formula; case; theory; remark; energy of the most strongly bound state found (relative to the separated reactants) [eV]; reaction energy (from the most strongly bound state found to the separated products) [eV]
α-AlF3(01-12) at its fivefold-coordinated site; ligand transfer F* + AlCl(CH3)2 → CH3* + AlFCl(CH3), which hands CH3 to a top Al atom (originally bonded to 5 F), 1.92 nm² cell; rev-vdW-DF2//r2SCAN+rVV10; not checked against measurements; -1.84; 2.64
amorphous GaF3; ligand transfer F* + SiHCl(CH3)2 → Cl* + SiHF(CH3)2, which hands Cl to a top Ga atom (originally bonded to 5 F), 1.39 nm² cell; HSE06-D3(BJ)//r2SCAN+rVV10; "not checked against measurements; one site of one small amorphous model"; -1.36; 0.61
(0001) LaF3 surface; ligand transfer F* + BF2Cl → Cl* + BF3, which hands Cl to a top La atom (originally bonded to 9 F), 1.33 nm² cell; RPBE//r2SCAN+rVV10; not checked against measurements; -0.87; 0.38
HfF4(100) with one added HfF4 unit; ligand transfer F* + HCl → Cl* + HF, which hands Cl to the added Hf atom (originally bonded to 6 F), 1.52 nm² cell; rev-vdW-DF2//r2SCAN+rVV10; not checked against measurements; -0.57; 0.85